[DFT-r2SCAN] RbAlF4 (rubidium tetrafluoroaluminate) in I4/mcm, no. 140: hole mass (in the ab plane) = 30 m_e
[r²SCAN+U] Cu2MnP2O8 in P1, no. 1: shear modulus = 40.6 GPa, Young's modulus = 105 GPa, Poisson ratio = 0.29, density = 4.17 g/cm³, hydrostatic bulk modulus = 75.7 GPa, universal anisotropy index = 1.8
[DFT-r2SCAN] Na3Li3Al2F12 in Ia-3d: mean Bader charge (Na) = 0.91 e, mean Bader charge (Li) = 0.91 e, mean Bader charge (Al) = 2.64 e, mean Bader charge (F) = -0.89 e
[r²SCAN+rVV10] HgK2GeCl6 in R3, no. 146: formation energy = -1.45 eV/atom
[DFT-r2SCAN] Ti2CaN3 in Immm, no. 71: absorption of a small sphere in water (400 to 700 nm) = 11 μm²/μm³, absorption of a small sphere in water (700 to 1350 nm) = 10 μm²/μm³
[DFT-HSE06] VAgBaS4 in P21/m, no. 11: computed least direct gap = 2.19 eV, computed band gap with spin-orbit coupling = 1.82 eV
[DFT-r2SCAN] ScMg6Ag in P-6m2: field gradient Vzz (Sc) = 1.98 ×10²¹ V/m², field gradient's asymmetry (Sc) = 0.00, quadrupole coupling size (Sc) = 10.5 MHz, highest NQR line (Sc) = 2.25 MHz, field gradient Vzz (Ag) = -1.28 ×10²¹ V/m², field gradient's asymmetry (Ag) = 0.00
[DFT-r2SCAN] Fe4MgP12 in Im-3, no. 204: nearest neighbours (Fe–P) = 2.24 Å, nearest neighbours (Mg–P) = 2.96 Å